Relaxed structures from a DFT study of Ge on Si's site near the interface of HfO2/SiO2 on Si(001)

They can include metastable forms and reference structures, such as a clean host or a free molecule. Learned potentials proposed many of the starting structures, and made any amorphous part.

A periodic cell (GeH4Hf33O130Si121, charge -2), relaxed in HSE06:
289
Lattice="10.8885 0 0 0 10.8885 0 1.0762 -0.3654 37.9438" pbc="T T T"
O 2.91 2.729 0.223
O 8.363 8.122 0.245
Si 9.516 9.264 0.24
Si 4.086 3.856 0.293
Si 2.049 7.044 0.348
Si 4.15 9.388 0.411
Si 1.649 1.73 0.463
Si 7.246 6.977 0.501
Si 7.561 1.804 0.571
Si 9.235 3.584 0.625
Si 0.301 8.156 1.525
Si 2.892 0.054 1.627
Si 8.554 0.028 1.7
Si 5.736 2.799 1.661
Si 3.085 5.479 1.71
Si 5.686 8.212 1.742
Si 8.363 5.397 1.802
Si 0.156 2.781 1.877
Si 4.337 1.393 2.974
Si 9.846 6.813 2.985
Si 1.584 9.538 2.99
Si 7.098 9.594 3.032
Si 1.623 4.183 3.068
Si 4.396 6.82 3.119
Si 9.836 1.305 3.194
Si 6.983 4.122 3.161
Si 5.701 0.051 4.371
Si 8.409 2.727 4.431
Si 2.994 2.762 4.365
Si 0.278 5.518 4.43
Si 2.974 8.211 4.374
Si 8.469 8.19 4.352
Si 0.323 -0.034 4.482
Si 5.705 5.494 4.526
Si 4.353 9.57 5.742
Si 1.672 1.397 5.771
Si 7.044 1.39 5.771
Si 4.314 4.109 5.79
Si 9.798 4.117 5.755
Si 1.633 6.875 5.768
Si 7.124 6.865 5.787
Si 9.801 9.521 5.78
Si 8.435 0.031 7.09
Si 3.026 0.051 7.137
Si 0.283 2.759 7.108
Si 5.705 2.763 7.122
Si 2.977 5.508 7.115
Si 8.463 5.48 7.141
Si 0.279 8.193 7.147
Si 5.733 8.227 7.114
Si 4.38 1.418 8.504
Si 9.789 1.395 8.452
Si 7.072 4.116 8.477
Si 1.625 4.153 8.463
Si 4.365 6.849 8.464
Si 9.818 6.84 8.511
Si 1.649 9.566 8.477
Si 7.101 9.587 8.475
Si 11.139 0.023 9.799
Si 5.774 0.072 9.837
Si 8.427 2.745 9.829
Si 3.02 2.834 9.805
Si 5.722 5.491 9.826
Si 3.033 8.223 9.835
Si 8.449 8.221 9.839
Si 0.28 5.478 9.862
Si 1.626 1.44 11.046
Si 9.757 4.124 11.18
Si 4.381 4.161 11.232
Si 1.662 6.857 11.185
Si 7.072 6.863 11.172
Si 4.444 9.585 11.168
Si 9.794 9.577 11.225
Si 7.103 1.404 11.262
Si 3.057 0.156 12.346
Si 11.135 2.707 12.431
Si 8.405 5.513 12.537
Si 11.191 8.209 12.539
Si 8.427 0.003 12.649
Si 5.75 2.802 12.607
Si 3.042 5.567 12.582
Si 5.792 8.234 12.586
Si 1.616 4.093 13.707
Si 1.759 9.666 13.664
Si 4.365 1.389 13.876
Si 9.835 1.377 13.915
Si 9.813 6.843 13.891
Si 7.053 4.205 13.99
Si 4.357 6.987 13.989
Si 7.145 9.507 14.109
Si 0.639 0.222 15.089
Si 2.713 2.567 15.062
Si 10.984 5.202 15.056
Si 3.454 8.903 15.085
Si 5.256 10.489 15.124
Si 8.719 3.016 15.158
Si 5.899 5.847 15.323
O 1.645 1.425 15.517
Si 8.364 7.859 15.463
O 9.864 4.111 15.592
O 7.136 6.824 15.739
H 0.839 5.826 16.163
O 3.114 3.333 16.422
H 5.484 -0.005 16.541
O 8.045 2.304 16.451
O 11.315 10.254 16.456
O 2.806 8.925 16.593
O 5.092 5.549 16.699
O 9.091 8.069 16.906
Si 1.466 9.395 17.395
O 0.71 8.028 17.746
O 6.563 3.871 17.902
Si 7.813 2.85 17.979
Si 2.612 3.423 17.974
O 1.112 4.052 18.043
O 10.113 5.904 18.089
Si 10.094 7.526 18.11
Si 5.316 4.861 18.158
O 9.259 3.458 18.365
O 2.571 1.937 18.569
O 3.87 4.253 18.62
Si 10.531 4.445 18.711
O 1.917 10.28 18.654
O 7.251 1.667 18.888
O 5.823 5.904 19.282
Si 1.925 0.786 19.504
O 9.755 8.122 19.559
O 11.275 1.183 19.831
O 6.367 10.226 19.791
Si 7.268 0.656 20.155
O 8.856 0.322 20.295
O 10.698 4.431 20.274
O 2.79 0.641 20.831
Si 6.41 5.669 20.801
O 7.782 4.858 20.879
Si 10.136 1.014 20.96
Ge 10.265 7.277 21.136
Hf 5.647 9.101 21.227
O 6.626 7.209 21.38
O 3.863 8.214 21.425
O 6.716 1.273 21.527
O 5.223 4.859 21.564
O 2.783 5.86 21.653
O 9.81 2.391 21.79
O 1.176 8.012 21.785
Hf 9.527 4.512 21.913
Si 2.66 7.402 22.136
O 10.648 0.154 22.229
O 2.994 3.268 22.171
Si 3.766 4.673 22.202
O 9.573 8.483 22.379
O 7.089 9.569 22.543
O 4.742 10.43 22.565
Hf 3.076 1.049 22.739
O 11.207 4.882 23.129
O 8.848 6.087 23.088
Hf 7.707 7.742 23.247
Hf 11.238 9.386 23.297
O 2.269 10.033 23.3
Hf 6.465 0.578 23.422
O 1.4 1.915 23.428
O 4.813 1.897 23.676
Hf 10.226 1.754 23.818
O 3.735 4.881 23.845
O 2.917 7.516 23.783
O 9.125 3.692 23.94
O 8.238 1.364 23.977
O 6.617 4.744 24.046
O 5.656 7.563 23.994
Hf 1.784 3.872 24.117
Hf 4.148 9.218 24.189
O 11.247 7.779 24.65
Hf 10.182 6.021 24.696
O 10.591 -0.152 24.761
O 5.96 10.034 24.95
Hf 7.484 3.29 25.008
Hf 5.247 5.794 25.007
O 8.55 7.702 25.019
O 3.514 0.267 25.122
O 11.072 2.988 25.274
O 1.199 5.461 25.439
O 6.483 1.524 25.577
Hf 4.467 2.128 25.696
O 2.671 2.989 25.799
Hf 2.02 7.252 25.911
O 5.466 3.902 26.149
O 3.548 8.712 26.056
O 3.675 6.029 26.393
O 6.61 6.261 26.498
O 9.581 5.947 26.601
O 8.518 9.82 26.646
Hf 6.702 -0.248 26.746
Hf 10.439 10.466 26.772
O 1.143 9.102 26.857
Hf 2.925 10.426 26.946
O 1.402 0.768 26.982
O 7.901 3.65 26.951
Hf 8.156 7.594 26.952
O 9.88 1.48 27.063
Hf 0.891 2.707 27.105
O 4.616 0.823 27.393
O 6.405 8.805 27.63
Hf 6.439 4.798 27.948
O 1.819 6.857 27.999
O 9.883 7.868 28.079
O 7.183 1.083 28.241
O 10.339 3.873 28.228
O 2.213 3.771 28.262
Hf 8.807 2.46 28.395
Hf 3.303 5.493 28.381
O 4.819 3.621 28.677
Hf 9.895 5.808 28.728
O 7.962 6.055 28.672
O 5.108 6.378 28.861
Hf 11.656 8.477 28.942
O 2.725 9.594 28.879
O 10.575 10.303 28.898
Hf 5.519 1.782 29.254
Hf 5.664 8.299 29.426
O 0.907 1.871 29.472
O 7.251 3.404 29.471
O 5.285 10.425 29.732
O 3.645 1.426 29.97
Hf 2.383 3.005 30.144
O 11.021 6.911 30.127
O 9.22 1.812 30.309
O 2.794 5.155 30.325
O 7.301 8.209 30.397
Hf 10.864 0.472 30.59
Hf 3.457 10.289 30.56
O 9.533 4.555 30.827
O 0.956 9.318 30.875
O 4.335 8.431 30.963
O 5.862 2.366 31.311
Hf 7.914 3.182 31.408
O 1.903 0.75 31.705
O 1.108 3.654 31.688
Si 7.696 8.401 31.942
O 3.573 3.428 31.999
Si 10.612 4.431 32.001
O 7.073 4.872 32.136
Hf 11.154 7.819 32.091
O 9.161 7.849 32.187
O 9.887 0.048 32.319
O 2.387 7.205 32.317
Hf 2.525 5.182 32.407
O 7.457 9.939 32.366
Si 4.816 2.577 32.534
O 11.244 5.778 32.616
O 7.856 1.698 32.728
O 6.522 7.566 32.794
O 3.252 9.823 32.809
Si 8.426 0.219 32.962
O 4.182 1.166 33.017
O 4.745 5.935 32.98
Hf 4.063 7.934 32.988
Si 2.721 0.438 33.071
Si 6.39 5.916 33.115
O 9.861 3.539 33.162
O 5.416 3.301 33.879
O 11.197 8.657 33.922
O 1.913 0.741 34.411
O 2.442 5.179 34.407
O 7.199 5.818 34.543
O 8.282 0.031 34.598
Si 10.028 3.412 34.796
O 3.432 7.596 34.868
O 11.542 2.867 35.2
O 8.846 2.474 35.342
O 9.278 7.431 35.283
Si 10.781 8.095 35.349
O 3.505 2.506 35.429
Si 5.126 2.772 35.392
O 9.639 4.875 35.36
Si 2.455 6.42 35.426
Si 1.979 1.922 35.513
Si 8.496 6.033 35.495
Si 7.839 1.223 35.581
O 6.23 1.566 35.556
O 11.842 6.95 35.766
O 5.465 3.781 36.642
O 10.833 9.193 36.595
O 2.892 5.87 36.912
O 1.903 1.233 36.987
O 7.877 6.001 37.007
O 8.155 0.771 37.103
H 5.869 9.598 37.146
H 10.815 3.666 37.26
O 4.146 7.888 37.897

A periodic cell (H4Hf33O130Si122), relaxed in r2SCAN:
289
Lattice="10.8885 0 0 0 10.8885 0 1.0762 -0.3654 37.9438" pbc="T T T"
O 2.879 2.79 0.151
O 8.342 8.16 0.201
Si 4.062 3.916 0.272
Si 9.487 9.316 0.259
Si 1.625 1.787 0.442
Si 2.035 7.101 0.384
Si 4.132 9.438 0.393
Si 7.224 7.02 0.505
Si 7.545 1.856 0.582
Si 9.225 3.643 0.598
Si 0.285 8.221 1.539
Si 2.88 0.114 1.607
Si 5.718 2.865 1.649
Si 8.542 0.089 1.715
Si 3.085 5.534 1.72
Si 5.672 8.272 1.734
Si 8.36 5.452 1.796
Si 0.145 2.847 1.861
Si 4.322 1.456 2.966
Si 9.834 6.872 2.993
Si 1.579 9.607 2.993
Si 7.082 9.652 3.035
Si 1.613 4.241 3.067
Si 4.394 6.884 3.126
Si 9.835 1.373 3.195
Si 6.976 4.182 3.159
Si 5.693 0.12 4.372
Si 2.988 2.829 4.366
Si 8.407 2.793 4.438
Si 0.278 5.584 4.434
Si 2.972 8.279 4.379
Si 8.461 8.257 4.358
Si 0.323 0.04 4.488
Si 5.709 5.562 4.53
Si 4.351 9.642 5.749
Si 1.672 1.471 5.78
Si 7.041 1.455 5.778
Si 4.312 4.18 5.792
Si 9.799 4.187 5.763
Si 1.632 6.944 5.775
Si 7.123 6.936 5.798
Si 9.797 9.594 5.782
Si 3.03 0.129 7.143
Si 8.437 0.102 7.104
Si 0.289 2.837 7.122
Si 5.704 2.836 7.126
Si 2.984 5.585 7.128
Si 8.47 5.557 7.148
Si 0.278 8.268 7.15
Si 5.736 8.304 7.126
Si 4.386 1.494 8.517
Si 9.791 1.474 8.463
Si 1.639 4.23 8.482
Si 7.074 4.194 8.474
Si 4.371 6.933 8.483
Si 9.824 6.918 8.522
Si 1.649 9.646 8.475
Si 7.106 9.658 8.497
Si 11.153 0.106 9.806
Si 8.425 2.831 9.834
Si 3.041 2.916 9.832
Si 5.741 5.572 9.835
Si 3.034 8.322 9.844
Si 5.782 0.153 9.856
Si 0.291 5.563 9.874
Si 8.46 8.294 9.865
Si 1.639 1.518 11.062
Si 9.758 4.208 11.182
Si 7.09 6.925 11.206
Si 1.672 6.954 11.19
Si 4.44 9.684 11.193
Si 9.81 9.666 11.237
Si 7.107 1.498 11.278
Si 4.423 4.244 11.255
Si 3.078 0.276 12.396
Si 11.127 2.787 12.424
Si 8.431 5.575 12.587
Si 3.073 5.668 12.565
Si 5.784 8.303 12.588
Si 11.206 8.306 12.557
Si 8.444 0.105 12.651
Si 5.789 2.895 12.666
Si 1.617 4.206 13.638
Si 1.785 9.752 13.684
Si 9.847 1.467 13.941
Si 9.827 6.946 13.921
Si 4.368 1.54 13.958
Si 4.376 7.045 14.02
Si 7.128 4.248 14.093
Si 7.121 9.625 14.069
Si 11.069 5.327 15.049
Si 0.67 0.336 15.082
Si 2.664 2.754 15.088
Si 3.498 8.989 15.083
Si 5.269 10.601 15.146
Si 8.857 3.107 15.292
Si 5.927 5.896 15.349
Si 8.3 7.99 15.393
O 1.654 1.556 15.529
O 10.026 4.198 15.674
O 7.118 6.932 15.79
H 1.018 5.915 16.114
O 2.828 3.64 16.453
O 11.35 10.41 16.486
H 5.525 0.044 16.577
O 2.872 9.043 16.61
O 8.42 2.445 16.724
O 5.156 5.515 16.743
O 9.015 8.297 16.857
Si 1.503 9.492 17.345
O 0.7 8.113 17.562
O 10.066 6.009 17.801
Si 10.085 7.64 17.872
Si 2.566 3.553 18.046
O 6.697 3.886 17.983
Si 8.008 2.971 18.202
Si 5.381 4.809 18.178
O 2.442 2.002 18.44
O 1.162 4.305 18.512
O 3.957 4.156 18.657
O 1.908 10.291 18.685
O 9.378 3.693 18.836
Si 10.539 4.844 18.82
O 7.448 1.765 19.091
O 5.826 5.806 19.37
O 9.873 7.977 19.45
Si 2.025 0.822 19.454
O 6.639 10.123 19.745
O 0.571 1.204 20.054
Si 7.473 0.568 20.178
O 9.06 0.224 20.267
O 1.543 7.543 20.325
O 10.538 5.609 20.355
Si 10.847 7.32 20.579
O 3.087 0.747 20.652
Si 6.417 5.503 20.85
O 4.113 8.15 20.756
O 7.783 4.669 20.956
Si 10.251 0.93 21.064
Hf 5.852 9.012 21.156
O 3.043 5.761 21.301
Si 2.827 7.369 21.333
O 6.627 7.028 21.436
O 6.911 1.01 21.618
O 5.338 4.645 21.724
O 9.896 2.34 21.856
O 10.574 8.058 21.965
Hf 9.45 4.42 22.07
O 3.039 3.259 22.242
Si 3.805 4.673 22.196
O 10.6 -0.016 22.342
O 4.832 10.251 22.468
Hf 3.155 1.113 22.568
O 7.183 9.234 22.73
O 9.018 6.24 22.864
O 2.537 7.868 22.873
O 11.236 4.81 23.062
O 2.283 10.232 23.131
O 1.41 1.866 23.335
Hf 11.495 9.194 23.313
Hf 7.337 7.245 23.43
Hf 6.565 0.366 23.493
O 4.883 1.686 23.622
O 3.573 5.056 23.796
Hf 10.308 1.483 23.917
O 8.273 1.467 24.005
O 9.035 3.951 24.024
O 5.253 7.467 23.983
Hf 3.986 9.179 24.025
Hf 1.757 3.783 24.104
O 6.787 5.277 24.104
Hf 10.126 5.951 24.673
O 11.297 7.682 24.715
O 10.686 10.541 24.819
Hf 7.37 3.321 25.005
O 8.504 7.531 25.018
O 5.837 9.921 24.989
O 3.45 0.122 25.134
Hf 5.065 5.742 25.109
O 11.054 2.825 25.262
O 1.108 5.31 25.468
O 6.503 1.419 25.586
Hf 4.433 1.913 25.648
O 5.392 3.757 25.608
O 2.681 2.885 25.778
O 3.23 8.516 25.8
Hf 1.821 7.055 26.186
O 3.571 5.95 26.531
O 9.601 5.923 26.627
O 6.507 6.197 26.592
O 8.46 9.709 26.633
Hf 6.612 10.55 26.781
O 7.773 3.604 26.921
Hf 2.862 10.242 26.926
Hf 10.371 10.332 26.856
O 1.406 0.64 27.03
Hf 8.156 7.524 26.981
O 1.078 8.971 27.003
O 9.857 1.369 27.079
Hf 0.89 2.591 27.137
O 4.604 0.651 27.373
O 6.334 8.712 27.654
Hf 6.501 4.865 28.12
O 9.855 7.839 28.125
O 7.158 1.027 28.239
O 10.315 3.803 28.184
O 1.647 6.623 28.165
O 2.226 3.601 28.321
Hf 8.783 2.397 28.403
O 4.87 3.59 28.456
Hf 3.316 5.304 28.515
O 8.016 6.041 28.744
Hf 9.967 5.752 28.781
O 2.739 9.469 28.904
O 5.108 6.285 28.988
O 10.501 10.236 28.962
Hf 11.606 8.437 29.071
Hf 5.506 1.745 29.244
O 11.685 1.797 29.46
O 7.254 3.378 29.481
Hf 5.649 8.261 29.491
O 5.298 10.411 29.773
O 3.618 1.399 29.905
O 10.962 6.879 30.218
O 9.162 1.767 30.311
Hf 2.259 2.862 30.26
O 2.755 5.005 30.39
O 7.302 8.17 30.42
Hf 3.459 10.263 30.57
Hf 10.794 0.417 30.655
O 9.529 4.542 30.774
O 4.302 8.402 30.981
O 0.894 9.306 30.953
O 5.795 2.392 31.261
Hf 7.885 3.158 31.452
O 1.885 0.793 31.669
O 1.017 3.591 31.776
Si 10.536 4.42 32.021
Si 7.65 8.352 31.989
O 3.479 3.323 32.083
O 7.018 4.86 32.105
Hf 11.11 7.787 32.196
O 2.342 7.13 32.313
O 9.114 7.801 32.258
O 9.813 0.043 32.371
O 7.396 9.892 32.392
Si 4.789 2.522 32.544
Hf 2.472 5.107 32.513
O 7.736 1.648 32.712
O 11.179 5.74 32.682
O 6.44 7.524 32.794
O 3.14 9.777 32.767
Si 8.336 0.187 33.006
O 4.201 1.06 32.955
O 4.672 5.876 32.999
Hf 3.998 7.89 33.018
Si 2.691 0.418 33.058
O 9.688 3.532 33.12
Si 6.327 5.87 33.13
O 5.413 3.258 33.861
O 11.174 8.674 33.965
O 1.88 0.744 34.382
O 2.376 5.159 34.478
O 7.153 5.788 34.539
O 8.19 0.019 34.631
Si 9.93 3.403 34.778
O 3.349 7.583 34.871
O 11.458 2.852 35.11
O 8.737 2.48 35.316
O 9.594 4.884 35.321
O 9.221 7.448 35.267
O 3.446 2.538 35.354
Si 5.075 2.785 35.4
Si 10.72 8.116 35.397
Si 1.919 1.944 35.482
Si 8.449 6.04 35.501
Si 2.382 6.418 35.492
Si 7.756 1.216 35.624
O 6.145 1.551 35.593
O 11.764 6.944 35.795
O 5.425 3.839 36.6
O 10.799 9.242 36.598
O 1.856 1.284 36.961
O 2.848 5.892 36.959
O 7.846 6.014 37.011
O 8.123 0.782 37.127
H 5.85 9.637 37.119
H 10.798 3.714 37.222
O 4.129 7.93 37.864
